DFT results

Task: estimate the r2SCAN result for monoclinic MgB12C2.
Answer: nearest neighbours (B–C) 1.63 Å, nearest neighbours (B–B) 1.72 Å and nearest neighbours (Mg–B) 2.29 Å

Task: estimate the r2SCAN result for La2Cu (space group Cmcm).
Answer: density 6.63 g/cm³

Task: estimate the r2SCAN result for Ti4CuSi4 (space group C2/m).
Answer: elastic constant (C11) 335 GPa, elastic constant (C12) 90.9 GPa, elastic constant (C13) 62.5 GPa, elastic constant (C22) 243 GPa, elastic constant (C23) 112 GPa and elastic constant (C33) 298 GPa

Q: What does r2SCAN give for V7Ge (space group I4/mmm)?
A: The mean Bader charge (V) is 0.19 e and the mean Bader charge (Ge) is -1.33 e.